DFT results

compound & space group & theory & remark & energy of mixing ΔE_mix (reference states: Pb4Se3Te and Pb4S3Te, both in space group Cmmm) [meV/atom] \\
\hline
Pb4Se2STe & Cmmm & DFT-PBEsol & doubtful: the cell and its end members may not have kept one structure & -8.235 \\